Calculated properties

RPA@r2SCAN predicts that hexagonal Pd6InSn (space group P-6m2) has an energy of formation of -0.5 eV per atom.

TPSS predicts that cubic SiGeC4N8 (space group P-43m) has an energy of formation of 0.0 eV per atom.

HSE06 predicts that monoclinic Y6BSe3S2 (space group C2/m) (remark: doubtful: it includes the strain energy of another functional's geometry) has an energy of formation of -1.9 eV per atom.

r2SCAN gives V2WFe (space group Fm-3m) (remark: doubtful: a missing or small moment may come from starting with too little spin, or none) an energy of formation of 0.0 eV per atom.

SOGGA11 predicts that Ta2NbW9 (space group Immm) has an energy of formation of -0.1 eV per atom.

HSE06 gives Sr3In4Ge2 (space group C2/m) (remark: doubtful: it includes the strain energy of another functional's geometry) an energy of formation of -0.5 eV per atom.

r2SCAN+rVV10 predicts that hexagonal La2CrAl3 (space group P6_3/mmc) (remark: doubtful: it includes the strain energy of another functional's geometry) has an energy of formation of -0.4 eV per atom.

PBEsol predicts that hexagonal Ru7Rh5 (space group P-6m2) has an energy of formation of 0.0 eV per atom.

PBEsol gives monoclinic ordered Hf0.25Zr0.75S2 (space group P2/m) (remark: doubtful: it includes the strain energy of another functional's geometry) an energy of formation of -1.7 eV per atom.

PBEsol gives In2AsSb (space group Pmc21) an energy of formation of -0.1 eV per atom.

PET-OMat-S (machine-learned potential) predicts that orthorhombic Sc3RhGaAl2Sn2 (space group Amm2) has an energy of formation of -0.7 eV per atom.

PBEsol predicts that RbAg3Te2 (space group C2/m) has an energy of formation of -0.4 eV per atom.

HSE06 gives YInO3 (space group P63cm) an energy of formation of -2.7 eV per atom.

HSE06 predicts that tetragonal ScZr4Co5 (space group P4/mmm) (remark: doubtful: it includes the strain energy of another functional's geometry) has an energy of formation of -0.5 eV per atom.

r2SCAN predicts that triclinic ordered Sn0.2Ge0.4Si0.4 (space group P1) has an energy of formation of 0.1 eV per atom.

PBEsol gives trigonal La9Co2NiBi3 (space group P-3m1) an energy of formation of -0.5 eV per atom.

vdW-DF predicts that tetragonal FeIr3Rh12 (space group P4/mmm) (remark: doubtful: it includes the strain energy of another functional's geometry) has an energy of formation of 0.0 eV per atom.

HSE06 gives tetragonal Au2AgIn (space group I-4m2) (remark: doubtful: it includes the strain energy of another functional's geometry) an energy of formation of -0.2 eV per atom.

r2SCAN+D3(BJ) predicts that monoclinic NbW4S10 (space group Cm) has an energy of formation of -1.1 eV per atom.

r2SCAN gives orthorhombic perovskite LaScO3 (remark: doubtful: it includes the strain energy of another functional's geometry) an energy of formation of -3.9 eV per atom.

r2SCAN+rVV10 gives monoclinic MoCrAs2P2 (space group Cm) an energy of formation of -0.3 eV per atom.

PBEsol+D3(BJ) predicts that Ag2SnTe3 (space group Fdd2) (remark: doubtful: it includes the strain energy of another functional's geometry) has an energy of formation of 0.1 eV per atom.

HSE06 predicts that orthorhombic MgCoCuO3 (space group Pmn2_1) (remark: doubtful: it includes the strain energy of another functional's geometry) has an energy of formation of -1.6 eV per atom.

PBEsol predicts that orthorhombic Co7CuAg2 (space group Amm2) has an energy of formation of 0.2 eV per atom.

LDA gives a sheet of tetragonal PH4I (space group P4/nmm) (number of layers: 1) (remark: doubtful: it includes the strain energy of another functional's geometry) an energy of formation of -0.1 eV per atom.

r2SCAN+SOC predicts that hexagonal Ti3Ir2Ge3 (space group P-62m) has an energy of formation of -0.7 eV per atom.

PBEsol gives rhombohedral PtNi2Si4 (space group R-3m) an energy of formation of -0.6 eV per atom.

LDA predicts that HfMn5O6 (space group P-6) (remark: not the ground state; doubtful: it includes the strain energy of another functional's geometry) has an energy of formation of -1.5 eV per atom.

PET-OMAD-S (machine-learned potential) gives monoclinic InAlGaP3 (space group Cm) an energy of formation of -0.2 eV per atom.

HSE06 predicts that LiScSi2O6 pyroxene (space group C2/c) has an energy of formation of -3.1 eV per atom.

HSE06+D3(BJ) gives monoclinic Al2TeSeS3 (space group Cm) an energy of formation of -0.7 eV per atom.

PET-OMat-S (machine-learned potential) gives rhombohedral Sc4Pd2Al (space group R-3m) an energy of formation of -0.6 eV per atom.